First-principles data

Task: estimate the WC result for ordered Rb$_{0.5}$K$_{0.5}$H (space group P4/mmm, #123) (remark: doubtful: it includes the strain energy of another functional's geometry).
Answer: formation enthalpy -0.19 eV per atom

Task: estimate the PBE+U result for KZnCoF6 (space group C2/m).
Answer: formation enthalpy -2.56 eV per atom

Q: What does MACE-MPA-0 (machine-learned potential) give for PbCaHfZrO$_6$ (space group F$\bar{4}$3m, #216)?
A: The formation enthalpy is -2.97 eV per atom.

Task: estimate the DFT-PBEsol result for InGa$_2$Al$_3$N$_6$ (space group Pm, #6).
Answer: formation enthalpy -0.88 eV per atom